First-principles data

AsCrF6 in R-3 was studied in r²SCAN+rVV10, where its ΔE_f equals -2.6 eV per atom.

Within optB88-vdW, ScGe₂SbTe₅ in Cm is found to have a ΔE_f of -0.4 eV per atom.

LuAgF₄ in P4/mmm was studied in PET-MAD-S 1.6 (machine-learned potential), where its ΔE_f equals -3.3 eV per atom.

Within LDA, Ti2Pt2GePb in R3m is found to have a ΔE_f of -0.7 eV per atom.

Within r²SCAN, InAl₇N₅P₃ in Pm is found to have a ΔE_f of -0.8 eV per atom.

Within r²SCAN, ordered Sr₀.₈Ba₀.₂O in I4/mmm is found to have a ΔE_f of -2.9 eV per atom.

Within PBEsol, Ru₃CdSiGe in I4/mmm is found to have a ΔE_f of -0.3 eV per atom.

Within PET-OMAD-S (machine-learned potential), In₂SnS in I4̄2d is found to have a ΔE_f of -0.2 eV per atom.